We ran B2GP-PLYP-D3(BJ)//ωB97X-D3(BJ) on the gas-phase dissociative ionization e⁻ + Co(MeCp)H → CoH⁺ + MeCp + 2 e⁻ (remark: not checked against measurements) and found that its thermodynamic threshold energy at 0 K is 11.17 eV.